Simulation summary

DFT-HSE06 run on Cr2MoTe6 in #12, using the V2MoTe6 cell parameters (remark: doubtful) finished: theoretical VBM–CBM gap = 0.00 eV
mBEEF run on TlIBr6 in #166 finished: theoretical VBM–CBM gap = 1.85 eV
DFT-HSE06 run on ordered Ta0.5Nb0.5Mo in #47, ε_biax = -2% in the (010) plane finished: theoretical VBM–CBM gap = 0.00 eV
rev-vdW-DF2 run on LuAlH6 in #166 finished: theoretical VBM–CBM gap = 2.03 eV
M08-HX run on K2TiBr4I2 in #12 finished: theoretical VBM–CBM gap = 5.11 eV
DFT-r2SCAN run on PdInSb4 in #123, using the PdAgSb4 cell parameters finished: theoretical VBM–CBM gap = 0.00 eV
DFT-HSE06 run on TaAsP in #13, -0.8% [010] uniaxial strain finished: theoretical VBM–CBM gap = 0.00 eV
evGW0@r²SCAN run on KAuH3 in I4/mmm finished: theoretical VBM–CBM gap = 3.07 eV
PBEsol+DMFT run on Ni3Mn3Ga2 in #47 (remark: not the ground state) finished: theoretical VBM–CBM gap = 0.00 eV
DFT-r2SCAN run on Hf3SnS5Se3 in #156 finished: theoretical VBM–CBM gap = 0.82 eV
PBEsol+DMFT run on IrMn3Ag2 in #6, ε_biax = -2% in the (001) plane finished: theoretical VBM–CBM gap = 0.00 eV
PBEsol+DMFT run on MnAl2SnO6 in #146 finished: theoretical VBM–CBM gap = 3.12 eV
DFT-PBEsol run on ZnGaAsS in #160 finished: theoretical VBM–CBM gap = 0.88 eV
PBEsol+D3(BJ) run on In2Ga4TeS3Se2 in #8, +1.5% shear deformation between [010] and [001] finished: theoretical VBM–CBM gap = 1.19 eV
DFT-HSE06 run on PbClI in C2/m finished: theoretical VBM–CBM gap = 3.22 eV
DFT (LDA) run on bcc Ar in Im-3m finished: theoretical VBM–CBM gap = 8.35 eV; vs expt.: Ar (solid, Fm-3m): band gap = 14.16 eV (4.2 K, exciton absorption series limit)
mBJ run on PbRuO3 in #11, pressurized to 4 GPa finished: theoretical VBM–CBM gap = 0.56 eV
HSE06+D3 run on C10H10Cl2CdN6O2 in P-1, -1.2% biaxial strain in the (001) plane finished: theoretical VBM–CBM gap = 3.87 eV
vdW-DF3-opt1 run on BaPbTa2O6 in #123 finished: theoretical VBM–CBM gap = 0.00 eV
revPBE0 run on C5H5N3O in #2 finished: theoretical VBM–CBM gap = 4.55 eV
sX-LDA run on AgSbTe2 in Amm2 finished: theoretical VBM–CBM gap = 0.00 eV; vs expt.: AgSbTe2 (Fm-3m): band gap = 0.01 eV (very narrow gap, indirect)
PBEsol+DMFT run on PrFe2C2 in I4/mmm (remark: 4f levels left out) finished: theoretical VBM–CBM gap = 0.00 eV
DFT (LDA) run on SnSc2Se4 in #166 finished: theoretical VBM–CBM gap = 0.59 eV
DFT (LDA) run on CrCo5 in P4/mmm finished: theoretical VBM–CBM gap = 0.00 eV
DFT-PBEsol run on Ba6NiAu in #163, using the Ba6NiCu cell parameters finished: theoretical VBM–CBM gap = 0.00 eV
DFT-HSE06 run on Ga2B2P3Sb in R3m, on the lattice of Al2B2P3Sb finished: theoretical VBM–CBM gap = 1.28 eV
DFT-PBEsol run on Sc4FeAl3 in #123 finished: theoretical VBM–CBM gap = 0.00 eV
vdW-DF-cx run on Ba3SrAu2O in C2/m, -0.5% uniaxial strain along [010] finished: theoretical VBM–CBM gap = 0.00 eV
OFR2 run on InB2NAs2 in #156 finished: theoretical VBM–CBM gap = 0.00 eV
DFT-PBEsol run on Ir3GaC in Pm-3m finished: theoretical VBM–CBM gap = 0.00 eV
DFT-r2SCAN run on InGa3PBi3 in #25 finished: theoretical VBM–CBM gap = 0.00 eV
DFT-HSE06 run on V10NbW in #12, Immm ordered phase finished: theoretical VBM–CBM gap = 0.00 eV